Computed values

V/CdS(0001) / r2SCAN with HSE06 band edges (remark: this method failed a lab check: a barrier's change between two contacts on one III–V crystal; this method failed a lab check: a barrier's change between two nitrides or other such compounds on Si or Ge) / n-SBH -0.01 eV / p-SBH 2.17 eV
TiAl/BeTe(110) / r2SCAN with HSE06 band edges (remark: this method failed a lab check: a barrier's change between two contacts on one III–V crystal; this method failed a lab check: a barrier's change between two nitrides or other such compounds on Si or Ge) / n-SBH 0.97 eV / p-SBH 1.44 eV
Au(111) on C(111) (diamond structure) / r2SCAN+rVV10 with HSE06 band edges / n-SBH 3.70 eV
Pd2Si on InAs(001) / r2SCAN with HSE06 band edges (remark: this method failed a lab check: a barrier's change between two contacts on one III–V crystal; this method failed a lab check: a barrier's change between two nitrides or other such compounds on Si or Ge) / n-SBH -0.40 eV / p-SBH 0.65 eV
Ag(111) on Li2O(110) (antifluorite structure) / r2SCAN+rVV10 with HSE06 band edges / n-SBH 3.85 eV
LaRu2/GaN(10-10) / r2SCAN with HSE06 band edges (remark: this method failed its lab check) / n-SBH 1.35 eV / p-SBH 1.80 eV
La(111) on BaF2(111) (fluorite structure) / r2SCAN+rVV10 with HSE06 band edges / n-SBH 1.76 eV
LaCd(110) [Pm-3m] deposited on YInO3(11-20) [P63cm] / r2SCAN+rVV10 with HSE06 band edges (remark: this method failed a lab check: a barrier's change between two metals on one substrate) / n-SBH -0.13 eV / p-SBH 3.70 eV
PtSe2(0001) [P-3m1] deposited on Sc2O3(110) [Ia-3] / r2SCAN+rVV10 with HSE06 band edges (remark: this method failed a lab check: a barrier's change between two metals on one substrate) / n-SBH 3.62 eV / p-SBH 2.07 eV
Sc3Si5/InAlAs2(110) / r2SCAN with HSE06 band edges (remark: this method failed a lab check: a barrier's change between two contacts on one III–V crystal; this method failed a lab check: a barrier's change between two nitrides or other such compounds on Si or Ge) / n-SBH 0.31 eV / p-SBH 1.05 eV
Rh(111) [Fm-3m] deposited on B4C(010) [Cm] / r2SCAN+rVV10 with HSE06 band edges (remark: this method failed a lab check: a barrier's change between two metals on one substrate) / n-SBH 2.27 eV / p-SBH 1.52 eV
P63/mmc RhTe(10-10) on Fm-3m GeTe(100) / r2SCAN+rVV10 with HSE06 band edges (remark: this method failed a lab check: a barrier's change between two metals on one substrate) / n-SBH 0.61 eV / p-SBH -0.33 eV